Within r²SCAN, Li_{Hf} in monoclinic HfO2 (total magnetic moment 2 μB for q = +1 and 1 μB for q = 0) (remark: the same atoms are lower as another defect; one charge would lose its carrier to a band; such energies were too low in their lab check) is found to have a vertical emission energy if radiative (electron capture at charge +1) of 3.60 eV.
The N_{C}-H_{i} associate in 4H-CSi (4H phase, q = 0, C lattice site with 4 C–Si distances of 1.89 Å) was studied in r²SCAN (remark: such values missed their lab check; the frozen core may make Si's shifts 10 to 20% too large), where its initial-state Si 2p binding-energy shift from the perfect crystal (mean over 2 atoms 1.4 Å from the defect's centre) equals 0.48 eV, its initial-state Si 2p binding-energy shift from the perfect crystal (mean over 2 atoms 2.6 Å from the defect's centre) equals 0.55 eV, its initial-state Si 2p binding-energy shift from the perfect crystal (one atom 2.7 Å from the defect's centre) equals 0.01 eV, its initial-state Si 2p binding-energy shift from the perfect crystal (one atom 2.8 Å from the defect's centre) equals -0.07 eV and its initial-state Si 2p binding-energy shift from the perfect crystal (mean over 2 atoms 3.6 Å from the defect's centre) equals 0.00 eV.
Within HISS, Zr on La's site in hexagonal La2O3 (P-3m1) (net spin 1 μB at charge 0 and 0 μB at charge -1) (remark: such values missed their lab check) is found to have a relaxation energy (charge 0, from the geometry of charge -1) of 0.90 eV, a Huang Rhys factor (charge 0, from the geometry of charge -1) of 28, an effective phonon energy (charge 0, along the 0/-1 configuration coordinate) of 26 meV, a relaxation energy (charge -1, from the geometry of charge 0) of 0.77 eV, a Huang Rhys factor (charge -1, from the geometry of charge 0) of 22 and an effective phonon energy (charge -1, along the 0/-1 configuration coordinate) of 26 meV.
Within ωB97M-V//r2SCAN+rVV10, F2 adsorbed on amorphous Al2O3 with 7.2 OH per nm² (coverage 0.90 per nm², intact) (remark: not checked against measurements; one small patch, and a learned potential made the glass; the surface is metastable, as it has a lower form; at best metastable, as a reacted form is lower in r2SCAN+rVV10) is found to have an adsorption energy (negative if bound) of 0.27 eV.
Within HSE06 + Boltzmann transport with a constant relaxation time, PbRh (P6/mmm) (at the r2SCAN equilibrium geometry) (remark: the same calculation in r2SCAN missed its lab check on Hall coefficients for a constant mean free path; so anisotropic that a polycrystal's value can lie far from the mean) is found to have an ordinary weak-field Hall coefficient at 295 K (negative if electron-like) (field along a) of 3.18 ×10⁻¹⁰ m³/C, an ordinary weak-field Hall coefficient at 295 K (negative if electron-like) (field along c) of -10.1 ×10⁻¹⁰ m³/C and an ordinary weak-field Hall coefficient at 295 K (negative if electron-like) (averaged over directions) of -1.23 ×10⁻¹⁰ m³/C.
the transition state in the aqueous cleavage of the Si-O bond of Si(CH3)2(OH)-OSi(OH)3 (a cluster model of a low-k organosilicate) by H3PO4 (3 further explicit waters, etchant at 1 mol/L, direct path with no adduct; at this point: Si-O forms, Si-O breaks and 2 H transfers) was studied in ωB97M-V/SMD//B3LYP-D4, where its Si-O Wiberg bond order (bond to the leaving group) equals 0.40, its intrinsic atomic orbital charge on the central Si equals 1.66 e, its intrinsic atomic orbital charge on the leaving O equals -0.94 e and its Si-O Wiberg bond order (forming bond) equals 0.39.
Within HSE06 on r2SCAN+rVV10 geometries, tetragonal (P42/nmc) ZrO2 with Gd on 12.5% of the cation sites and compensating vacancies on 3.12% of the O sites (stress-free, one quasi-random Zr28Gd4O62 cell) (remark: not checked against measurements; a more distorted form of the stress-free polar phase is lower; 4f levels left out) is found to have a highest filled level relative to the polar Pca21 phase's (aligned at the anions) of -0.05 eV and a lowest empty level relative to the polar Pca21 phase's (aligned at the anions) of 0.51 eV.
Y_{Si} in Si (total magnetic moment 0 μB for q = +1 and 1 μB for q = 0) was studied in HISS (remark: one vibration describes it poorly; such values missed their lab check), where its effective phonon energy (charge +1, along the +1/0 configuration coordinate) equals 10 meV, its Huang Rhys factor (charge 0, from the geometry of charge +1) equals 19, its effective phonon energy (charge 0, along the +1/0 configuration coordinate) equals 9 meV and its emission width at 0 K (electron capture at charge +1) equals 0.03 eV.
The reaction O-H* + SiH2I2 → O-SiHI2* + H2 on SiOCH model surface of methylated a-SiO2 (2.8 Si-CH3/nm², 1.4 OH/nm²) (1.45 nm² surface unit cell) was studied in optB88-vdW//r2SCAN+rVV10 (remark: not checked against measurements; one patch of a glass that a learned potential made; the slab may have a lower form), where its reaction energy (from the separated reactants to the adsorbed products) equals -1.49 eV, its reaction energy (from the separated reactants to the separated products) equals -1.43 eV and its desorption energy of the gaseous product equals 0.06 eV.
Within PBEsol + Boltzmann transport with a constant mean free path, Hf5Sn4 (P6_3/mcm) (at the r2SCAN equilibrium geometry) (remark: the same calculation in r2SCAN missed its lab check; so anisotropic that a polycrystal's value can lie far from the mean) is found to have an apparent carrier density from the size of the mean Hall coefficient at 295 K of 1.92 ×10²² cm⁻³ and a Hall mobility at 295 K per nm of mean free path of 1.40 cm²/(V s).
Within r2SCAN+rVV10, one CO molecule in porous organosilicate glass (SiCOH) with two methyl groups to three Si (modelled as Si27C18O45H54) (at one cell's lowest site, centred 2.96 Å from the nearest atom of the undisturbed glass, closest contact O to H 2.93 Å, at rest) (remark: the glass is a bond-switching model) is found to have a harmonic wavenumber of the guest with the glass held still (highest mode) of 2190 cm-1, a harmonic wavenumber of the guest with the glass held still (2nd highest mode) of 100 cm-1, a harmonic wavenumber of the guest with the glass held still (3rd highest mode) of 80 cm-1, a harmonic wavenumber of the guest with the glass held still (4th highest mode) of 70 cm-1, a harmonic wavenumber of the guest with the glass held still (5th highest mode) of 50 cm-1 and a harmonic wavenumber of the guest with the glass held still (6th highest mode) of 30 cm-1.
Li single atom + V_Te(top) + V_Te(bottom), same column, in free-standing 1H-MoTe2 monolayer was studied in HSE06+rVV10 on r2SCAN+rVV10 geometries (remark: the same calculation in r2SCAN+rVV10 missed its lab check), where its binding energy (at its deepest site, against the free atom, positive if bound) equals 2.54 eV, its energy relative to the free atom (at the transition state for passing through) equals -1.16 eV, its energy relative to an adatom on the pristine sheet (at its deepest site) equals -0.94 eV and its energy relative to an adatom on the pristine sheet (at the transition state for passing through) equals 0.44 eV.
InMe3 adsorbed on Si0.5Ge0.5(100)-(2×1), with one Cl on each dimer atom (molecularly adsorbed at 0.82 per nm²) was studied in r2SCAN+rVV10 (remark: not checked against measurements; partly dissociated, with a bond stretched by over 18%; one random arrangement of the alloy; at best metastable, as a reacted form is lower in r2SCAN+rVV10; a bond of the surface opens), where its adsorption energy (negative if bound) equals -0.56 eV.
a free pair of neutral niobium and lanthanum atoms (lowest electronic state found, unrestricted calculation) was studied in scalar-relativistic r2SCAN (remark: spin-contaminated, so the true ground state's may differ), where its net number of unpaired spins (1.4 Å apart) equals 0.00, its net number of unpaired spins (1.5 Å apart) equals 0.00, its net number of unpaired spins (1.6 Å apart) equals 0.00, its net number of unpaired spins (1.8 Å apart) equals 0.00, its net number of unpaired spins (2 Å apart) equals 0.00 and its net number of unpaired spins (2.2 Å apart) equals 2.
Within a collision-limit estimate on CCSD(T)//PBE0-D3(BJ), the gas-phase reaction GaMe2(OiPr) → GaMe(OiPr) + Me (remark: not checked against measurements) is found to have a log10 of an upper bound on the high-pressure rate constant in s⁻¹ (200 °C) of -16.9, a log10 of an upper bound on the high-pressure rate constant in s⁻¹ (300 °C) of -10.8 and a log10 of an upper bound on the high-pressure rate constant in s⁻¹ (400 °C) of -6.5.
gaseous SnS (name: tin monosulfide) was studied in binary-encounter-Bethe (BEB) theory on Hartree-Fock orbitals with an ωB97M-V threshold (remark: not checked against measurements), where its total electron-impact ionization cross section at 10 eV equals 0.440 Å², its total electron-impact ionization cross section at 12 eV equals 1.85 Å², its total electron-impact ionization cross section at 15 eV equals 3.64 Å², its total electron-impact ionization cross section at 20 eV equals 5.95 Å², its total electron-impact ionization cross section at 30 eV equals 8.21 Å² and its total electron-impact ionization cross section at 50 eV equals 9.15 Å².